Li substituting for Pd in ZrPdSi in Pnma (1 in 8) was studied in PBEsol, where its substitution energy E_sub equals 1.6 eV.
Within PET-MAD-S 1.6 (machine-learned potential), orthorhombic Pd3Ag4 in Immm, no. 71 is found to have a bulk modulus B_0 of 115 GPa.
Within PBEsol, neutral Va_W (15-fold site) in rhombohedral V8W5 in R-3m, no. 166 (52-atom cell, V-rich) is found to have a formation energy E_f of 5.1 eV.
Within r2SCAN, monoclinic Ca3Y3P3Te2S in Cm, no. 8 is found to have a speed of sound (shear waves, polycrystal) of 3.225 km/s and a Debye temperature (elastic) of 358.1 K.
monoclinic AgCuSnTe3 in P2_1/m, no. 11 was studied in HSE06, where its calculated electronic band gap equals 0.0 eV.
A sheet of SnPtO4 in C2/m (2 layers) was studied in rVV10 (remark: doubtful), where its electron effective mass m* equals 1.72 mₑ.
rhombohedral NaAcPo2 in R-3m, no. 166 was studied in PBEsol (remark: without LO-TO splitting), where its highest Γ-point phonon frequency equals 135 cm^-1.
Cd4MgSTe4 in P1 was studied in PBEsol, where its volume per atom equals 32 Å3/atom.
Within r2SCAN, a neutral Nb vacancy (site 2 of 3) in Zr3Nb3C2N4 in P4mm (48-atom cell, from the pure elements) (remark: doubtful) is found to have a formation energy E_f of 3.3 eV.
orthorhombic NaPdPS4 in Fmmm, no. 69 was studied in B1WC, where its calculated largest gap near E_F equals 2.209 eV and its calculated HOMO-LUMO energy gap ΔE_HL equals 2.209 eV.
Neutral Va_Rh (site 3 of 5) in tetragonal Rh14CuAl in P4/mmm, no. 123 (32-atom cell) was studied in r2SCAN, where its density of electronic states g(E) within roughly 0.4 eV on either side of the Fermi level equals 1.259 states/eV per atom.
A (010) slab of Au4CuGa (about 11 Å thick ({001} on the underlying tetragonal axes), with Pt for the outermost Au) was studied in PBEsol, where its calculated electronic band gap equals 0.0 eV.